Simulation summary

[r2SCAN+rVV10 shifted to the HSE06 gap] C12H14MoO3Si (space group P-1, no. 2): refractive index at long wavelengths = 1.88, electronic permittivity = 3.53, refractive index at 589 nm = 1.96, birefringence at long wavelengths = 0.096, birefringence at 589 nm = 0.154, Abbe number = 14
[r2SCAN] Y3Mg4Cu2 (space group C2/m, no. 12): colour CIELAB (L*) = 82, colour CIELAB (a*) = 0.00, colour CIELAB (b*) = 4, colour CIELAB (C*) = 4